Within r2SCAN+rVV10, the reaction SiH2Cl2(g) → SiHCl2* + H* (dissociative adsorption) at the two atoms of one dimer (bare Si and bare Si) on clean (001) surface of silicon with 2×1 periodicity (2.36 nm² supercell) (remark: not checked against measurements) is found to have an adsorption energy before reaction (negative if bound) of -0.41 eV and a reaction energy (from the separated reactants to the product) of -2.39 eV.

the gas-phase reaction B(NHtBu)3 → B(NHtBu)2 + NHtBu was studied in ωB97M-V//PBE0-D3(BJ) (remark: not checked against measurements), where its bond dissociation enthalpy at 298 K equals 482.7 kJ/mol, its Gibbs energy of reaction at 298 K and 1 bar equals 417 kJ/mol, its Gibbs energy of reaction at 500 K and 1 bar equals 370 kJ/mol and its Gibbs energy of reaction at 700 K and 1 bar equals 324 kJ/mol.

the fourth transition state in the aqueous cleavage of the Si-N bond of Si(OH)3-NH2 (a cluster model of silicon nitride) by F⁻ (4 further explicit waters, etchant at 1 mol/L, associative path; at this point: Si-N breaks) was studied in ωB97M-V/SMD//B3LYP-D4, where its Si-N Wiberg bond order (bond to the leaving group) equals 0.20, its intrinsic atomic orbital charge on the central Si equals 1.89 e and its intrinsic atomic orbital charge on the leaving N equals -0.81 e.

the gas-phase dissociation SnMe(NH2)3 → Sn(NH2)3 + CH3 was studied in CCSD(T)//ωB97X-D3(BJ) (remark: not checked against measurements), where its bond dissociation energy at 0 K equals 2.85 eV.

The Nb–vacancy pair (v(Cu)–Nb(Cu)) in Cu (in the lowest-lying minimum on its diffusion path) was studied in GGA-PBEsol (remark: a rival form or path lies close; this method missed its lab check), where its relaxation volume equals 2.5 Å³.

Within harmonic transition-state theory on r2SCAN+rVV10//rev-vdW-DF2, the reaction Mo((CH3)3CN)(N(CH3)2)2* → Mo((CH3)3CN)(N(CH3)2)* + N(CH3)2* on Si-terminated Mo3Si(110) (remark: the same calculation in rev-vdW-DF2 missed its lab check on barriers) is found to have a log10 of the forward rate constant in s⁻¹ (200 °C) of 9.3, a log10 of the forward rate constant in s⁻¹ (300 °C) of 9.9, a log10 of the forward rate constant in s⁻¹ (400 °C) of 10.4 and a log10 of the backward rate constant in s⁻¹ (300 °C, per site at unit coverages) of 3.9.

Within HSE06+rVV10 on r2SCAN+rVV10 geometries, one Bi atom on free-standing monolayer 1H-MoSe2 with a vacancy of one Mo and three of its Se neighbours (cut from the upper face) (where it lands from above, in a periodic sheet of 77 atoms) is found to have a highest filled level relative to the vacuum (on the atom's side) of -5.44 eV and a lowest empty level relative to the vacuum (on the atom's side) of -4.53 eV.

Within r2SCAN + a Boltzmann size-effect model, β-MoB [Cmcm, No. 63] ((111) single crystal, transport along [101̄], fully diffuse surface scattering (p = 0)) (remark: not checked against measurements; its bulk resistivity comes from a calculation that missed its lab check) is found to have a thin-film resistivity at 295 K (5 nm thick) of 19.5 μΩ cm, a thin-film resistivity at 295 K (10 nm thick) of 16.3 μΩ cm and a thin-film resistivity at 295 K (20 nm thick) of 14.7 μΩ cm.

A surface Ga atom (bonded to 3 As, and to N of the adsorbate; 0.1 Å below the adsorbate-free surface's top heavy atom; one of 2 alike) beside the adsorbed product of the step Hf(NMe2)4 → Hf(NMe2)3* + NMe2* on clean (110) surface of GaAs (θ = 0.74 nm⁻²) was studied in r2SCAN ΔSCF on r2SCAN+rVV10 geometries (remark: its lab check passed, but had no case like this; its calibration, in a metal, may not carry over; the product may have lower forms), where its core-level Ga 2p3/2 binding energy (from the vacuum level of the adsorbate-free surface, calibrated to one measured line) equals 1121.59 eV.

I on a lattice site (I(Ge)) in Ge was studied in r2SCAN with HSE06 band edges (remark: an unsure finite-size correction; a charge may not be stable; such peaks were too low in GaN; this method missed its lab check on levels), where its emission peak if radiative (electron capture at charge +2) equals 0.49 eV.

AlHCl₂(ads) → AlCl₂(ads) + H(ads) on Al-terminated Al₃Ti(110) was studied in r2SCAN+rVV10//rev-vdW-DF2 (remark: the same calculation in rev-vdW-DF2 missed its lab check), where its activation barrier from the adsorbed reactant equals 0.45 eV and its energy of the transition state relative to the gas-phase reactant equals -1.67 eV.

Within GGA-PBEsol, the Σ13 (111) twist grain boundary in fcc Ir (remark: not checked against measurements) is found to have a work of separation of 4.44 J/m².

the dipolar dissociation (DD) channel e⁻ + SbCl₂I → I⁻ + [SbCl₂]⁺ + e⁻ (gas phase) was studied in PBE0-D3(BJ)//ωB97X-D3(BJ) (remark: not checked against measurements), where its thermochemical threshold energy at 0 K equals 7.56 eV.

Within transition-state theory on optB88-vdW//r2SCAN+rVV10, the reaction O-H* + MoCl5 → O-MoCl4* + HCl at a full inhibitor layer of (tert-butyl)(dimethylamino)dimethylsilane (bound by SiMe2(tBu)(NMe2) + H* → SiC6H15* + C2H7N; 2.1 per nm²), less one molecule per cell, on amorphous SiO₂ with 4.1 OH per 100 Å² of surface (10 Pa gas pressure, 1.45 nm² cell) (remark: not checked against measurements; one patch of a glass that a learned potential made; the slab has a lower form; with estimated vibrations) is found to have a Arrhenius activation energy of the reaction from the adsorbed state (400 °C) of 0.88 eV, a log10 of the rate constant of the reaction from the adsorbed state in s⁻¹ (400 °C) of 6.6, a log10 of the reverse rate constant in s⁻¹ (400 °C) of 7.1, a Arrhenius activation energy of desorption of the gaseous product (400 °C) of 0.47 eV, a log10 of the rate constant of desorption of the gaseous product in s⁻¹ (400 °C) of 10.8 and a log10 of the reaction probability per collision (400 °C) of -4.3.

Within r²SCAN, Si dangling bond back-bonded to two Si and one O near the interface of the HfO₂/SiO₂/Si(001) stack (0.6 Å into the Si from interface 1, the upper (001) face of Si against SiO2, total charge +1, reaction: Si-H + H in a bond of the channel → bare Si + H2) (remark: one path at one site in one model; the reactants have a lower arrangement; the same calculation in HSE06 missed its lab check) is found to have an energy of the initial state relative to the neutral dangling bond alone, H2 in the gas and a hole at the valence edge of Si of -0.27 eV.

the gas-phase dissociative ionization e⁻ + TeMe(SH) → Te(SH)⁺ + CH3 + 2 e⁻ was studied in PBE0-D3(BJ)//ωB97X-D3(BJ) (remark: not checked against measurements; a ground state's spin is unsure), where its thermochemical threshold energy at 0 K equals 10.65 eV.